First-principles data

Rh3MgB in Pm-3m; r2SCAN+rVV10; magnetization M: 0.00 μB/atom
Ge5SbTe7 in Cm; r2SCAN+rVV10; magnetization M: 0.00 μB/atom
Sc3CsO5 in Pnma; r2SCAN+rVV10; magnetization M: 0.00 μB/atom
Pt2Re in P63/mmc; r2SCAN meta-GGA; magnetization M: 0.00 μB/atom
Al5GaSe6 in C2/m; r2SCAN+rVV10; magnetization M: 0.00 μB/atom
Pt5Li14B10C10 in R-3m; optB88-vdW; magnetization M: 0.00 μB/atom
RhAl16Ga7In8O48 in P2; HSE06 hybrid DFT; magnetization M: 0.00 μB/atom
Sn4Cd4AgRh4Li3 in P-43m; r2SCAN+rVV10; magnetization M: 0.00 μB/atom
Li3Sb4O12 in P-1; r2SCAN+rVV10 (remark: the magnetic order is undecided); magnetization M: 0.05 μB/atom
needle-like strontium hafnium selenide; r2SCAN+rVV10; magnetization M: 0.00 μB/atom
Nb3Bi5O16 in P2; r2SCAN meta-GGA; magnetization M: 0.00 μB/atom
NbThC2 in Pnma; DFT (PBEsol); magnetization M: 0.00 μB/atom
LiBiS2 in C2/c; r2SCAN+rVV10; magnetization M: 0.00 μB/atom
Al3BaLiN4 in I41/a; r2SCAN meta-GGA; magnetization M: 0.00 μB/atom
barium hexafluoroiridate(IV) in R-3; HSE06 hybrid DFT (remark: the magnetic order is undecided); magnetization M: 0.12 μB/atom
Zr2Y2N3 in C2/m; r2SCAN meta-GGA; magnetization M: 0.00 μB/atom
Be15Pd2Nb2 in R-3m; r2SCAN+rVV10; magnetization M: 0.00 μB/atom
Zn3CaSrSe5 in P213; r2SCAN+rVV10; magnetization M: 0.00 μB/atom
Th4Fe4AlSi3 in P4mm; r2SCAN meta-GGA; magnetization M: 0.00 μB/atom
Zn3V4Li in C2/m; r2SCAN meta-GGA; magnetization M: 0.00 μB/atom
Al3MgLiP4 in Pmn21; r2SCAN meta-GGA; magnetization M: 0.00 μB/atom
Be2BaN2 in I4/mcm; r2SCAN meta-GGA; magnetization M: 0.00 μB/atom
BSCl in P3m1; optB86b-vdW; magnetization M: 0.00 μB/atom
Zr2CrMgN4 in I4/mmm; r2SCAN meta-GGA; magnetization M: 0.37 μB/atom